DFT results

3C-SiC, point defect F_C, charge state +2, 1 unpaired electron; DFT (PBEsol) (remark: from a small supercell, whose images affect the defect strongly; rough, as an atom is too loosely held to be harmonic); stretching force constant between F and Si (the nearest Si) -0.5 eV/Å²; stretching force constant between F and Si (the 2nd to 4th nearest Si) -1.6 eV/Å²